Task: estimate the EAM (force field) result for TaW in R-3m.
Answer: energy relative to the Cmmm phase 172.1 meV/atom

Q: What does RPBE give for the tantalum oxide Ta₂O₅ in Cmmm, No. 65 (initially P2/m)?
A: The energy relative to the Cmmm phase is 0.00 meV/atom.

Q: What does EAM (force field) give for B2 WMo in Pm-3m?
A: The energy relative to the Cmmm phase is 11.30 meV/atom.

Task: estimate the MACE-MPA-0 (machine-learned potential) result for PtCu in P-6m2.
Answer: energy relative to the Cmmm phase -49.05 meV/atom